crystal, system, theory, nearest-neighbour O_ads–Mo_surf distance [Å], intra-adsorbate C–H bond length [Å], intra-adsorbate C–O bond length [Å]
CH3O/Mo(321) with 1.2 preadsorbed C6H5C2H5 per nm², "1.67 nm² cell, PhEt: ethylbenzene", rev-vdW-DF2, 2.10, 1.10, 1.43